Simulation summary

r2SCAN meta-GGA gives a (2-1-12)-oriented BaGeTeO6 surface (space group P312, no. 149) a surface energy of 0.86 J/m2.
r2SCAN+U gives the (312) surface of Sr5Cu2O8 (space group I4/mmm) a surface energy of 1.03 J/m2.